Calculated properties

## rhombohedral Na3CdF6 in R3, no. 146
LDA results
remark: doubtful: the average over energy may be far from the value at the Fermi level itself, and can even change the other way
density of states within about 0.2 eV of the Fermi energy: 1.030 states/eV per atom

## orthorhombic Ag3Bi in Pmmn, no. 59, on the lattice of Ag3Sb
PBEsol results
density of states within about 0.2 eV of the Fermi energy: 0.282 states/eV per atom

## cubic ZrMnZn4 in F-43m, no. 216
r²SCAN+rVV10 results
density of states within about 0.2 eV of the Fermi energy: 0.435 states/eV per atom
electron spin polarization in an energy window around EF: -39.21 %
maximum local spin moment: 3.357 μ_B

## rhombohedral HfZrSiP in R3m, no. 160, on the lattice of HfZrAsP
HSE06 results
density of states within about 0.2 eV of the Fermi energy: 0.549 states/eV per atom
average Fermi velocity: 3.673 10⁵ m/s

## tetragonal MnCuZn6 in P4/mmm, no. 123, +2% biaxial strain in the (001) plane, other dimensions held
mTASK results
density of states within about 0.2 eV of the Fermi energy: 0.232 states/eV per atom
electron spin polarization in an energy window around EF: -16.71 %
maximum local spin moment: 4.153 μ_B

## VTa2 in P-3m1
PBEsol results
density of states within about 0.2 eV of the Fermi energy: 1.492 states/eV per atom
average Fermi velocity: 3.239 10⁵ m/s
orientationally averaged unscreened plasma frequency: 6.539 eV
intraband plasma frequency ωp (E ∥ ab): 6.304 eV
intraband plasma energy for polarisation parallel to the c axis: 6.987 eV
mean ρ0 × λ over crystal directions: 5.244 10⁻¹⁶ Ω m²

## orthorhombic Ba2SrSc in Pmmm, no. 47
TM results
density of states within about 0.2 eV of the Fermi energy: 1.461 states/eV per atom
average Fermi velocity: 2.139 10⁵ m/s

## rhombohedral Cd5SSe2Te2 in R3m, no. 160
LAK results
density of states within about 0.2 eV of the Fermi energy: 0.139 states/eV per atom

## rhombohedral TaSi3Ge4 in R3m, no. 160
LDA results
density of states within about 0.2 eV of the Fermi energy: 0.527 states/eV per atom

## rhombohedral SrCu4As2 in R-3m, no. 166
PBEsol results
density of states within about 0.2 eV of the Fermi energy: 0.248 states/eV per atom

## rhombohedral PdPtH6 in R-3, no. 148, +1.6% biaxial strain in the (10-10) plane
LDA results
density of states within about 0.2 eV of the Fermi energy: 0.133 states/eV per atom
E(ε) − E(0): 0.292 meV/atom
half-trace of the in-plane stress tensor (compression negative): 1.159 GPa

## tetragonal TiZn2Sb in P4/mmm, no. 123
HISS results
density of states within about 0.2 eV of the Fermi energy: 0.454 states/eV per atom

## tetragonal Pd3Hg in I4/mmm, no. 139, on the lattice of Pd3In
r²SCAN+SOC results
density of states within about 0.2 eV of the Fermi energy: 0.837 states/eV per atom
average Fermi velocity: 2.237 10⁵ m/s

## monoclinic CdV2Te4 in C2/m, no. 12
HSE06 results
density of states within about 0.2 eV of the Fermi energy: 0.086 states/eV per atom
electron spin polarization in an energy window around EF: 17.00 %
maximum local spin moment: 2.270 μ_B

## trigonal TiNi2Al3 in P-3m1, no. 164
HSE03 results
density of states within about 0.2 eV of the Fermi energy: 0.421 states/eV per atom

## orthorhombic Zr5Te in Cmmm, no. 65, at 8 GPa
r2SCAN results
density of states within about 0.2 eV of the Fermi energy: 1.090 states/eV per atom

## tetragonal SrRu2GeAs in I4mm, no. 107
vdW-DF3-opt1 results
density of states within about 0.2 eV of the Fermi energy: 0.517 states/eV per atom

## rhombohedral La2SnN in R-3m, no. 166, on the lattice of Y2SnN
r2SCAN results
density of states within about 0.2 eV of the Fermi energy: 0.472 states/eV per atom
average Fermi velocity: 4.261 10⁵ m/s
orientationally averaged unscreened plasma frequency: 3.581 eV
intraband plasma frequency ωp (E ∥ ab): 4.046 eV
mean ρ0 × λ over crystal directions: 19.72 10⁻¹⁶ Ω m²
bulk resistivity × MFP, basal plane: 16.33 10⁻¹⁶ Ω m²

## rhombohedral Zr2PdAl3 in R-3m, no. 166, +3% uniaxial strain along [1-100]
optB88-vdW results
density of states within about 0.2 eV of the Fermi energy: 1.036 states/eV per atom
E(ε) − E(0): 8.322 meV/atom
uniaxial stress σ (positive in tension): 4.965 GPa

## hexagonal MoPtS2Se2 in P-6m2, no. 187
rVV10+SOC results
density of states within about 0.2 eV of the Fermi energy: 0.544 states/eV per atom

## tetragonal Sc2TiN3 in I4/mmm, no. 139
r²SCAN+SOC results
density of states within about 0.2 eV of the Fermi energy: 0.218 states/eV per atom

## hexagonal BaAuSn in P63/mmc, no. 194, +0.75% biaxial strain in the (11-20) plane
r²SCAN+SOC results
density of states within about 0.2 eV of the Fermi energy: 0.936 states/eV per atom
E(ε) − E(0): 0.593 meV/atom
half-trace of the in-plane stress tensor (compression negative): 0.412 GPa

## hexagonal tantalum digermanide in P6222, no. 180
TM results
density of states within about 0.2 eV of the Fermi energy: 0.371 states/eV per atom

## monoclinic Ca2HfZrSbP3 in Pm, no. 6, +1% biaxial strain in the (001) plane, other dimensions held
PBEsol results
density of states within about 0.2 eV of the Fermi energy: 0.193 states/eV per atom
E(ε) − E(0): 2.377 meV/atom
half-trace of the in-plane stress tensor (compression negative): 1.719 GPa